First-principles data

Task: estimate the r²SCAN+rVV10 result for the reaction Si-O + CH3OH → Si-OCH3 + H-O of one molecule with one Si-O bond in HfSiO4 in the amorphous state (transition-state structure at a typical bond of length 1.63 Å, where the Si under attack has 4 O neighbors and the departing O has 1 Si and 1 Hf, at 137° to the bond) (remark: a learned potential made the glass; other bonds change too; the highest of 2 saddles; the attacked bond doesn't fully break; a higher saddle may lie on the way).
Answer: imaginary wavenumber with the rest of the glass held still 129 cm-1, distance from the attacked Si to the leaving O 1.71 Å, distance from the attacked Si to the molecule's O 2.79 Å, distance from the molecule's O to the transferred H 2.98 Å and distance from the leaving O to the transferred H 1.01 Å